Simulation summary

intermetallic La₆Ru₂Sn (C2/m, No. 12) was studied in r²SCAN, where its states at Fermi level with spin-orbit coupling equals 0.78 per eV per atom.
Mg6InBi (P4/mmm) was studied in r²SCAN, where its states at Fermi level with spin-orbit coupling equals 0.39 per eV per atom.
Within r²SCAN, tungsten nickel boride (WNiB) (Pnma, No. 62) is found to have a states at Fermi level with spin-orbit coupling of 0.55 per eV per atom and a cohesive energy with spin-orbit coupling of 6.47 eV/atom.
Within r²SCAN, Zr2Co3Pt3 (Pmmm) is found to have a states at Fermi level with spin-orbit coupling of 0.30 per eV per atom and a cohesive energy with spin-orbit coupling of 5.69 eV/atom.
Within r²SCAN, intermetallic BaInGa₂Sn (Imm2, No. 44) is found to have a states at Fermi level with spin-orbit coupling of 0.23 per eV per atom.
intermetallic Mg₂Pd₅Bi (Pbam, No. 55) was studied in r²SCAN, where its states at Fermi level with spin-orbit coupling equals 0.41 per eV per atom.
intermetallic Mg₂AgAu₂ (P4/mbm, No. 127) was studied in r²SCAN, where its states at Fermi level with spin-orbit coupling equals 0.31 per eV per atom.
strontium zinc antimonide (SrZn₂Sb₂) (Amm2, No. 38) was studied in r²SCAN+rVV10, where its states at Fermi level with spin-orbit coupling equals 0.08 per eV per atom.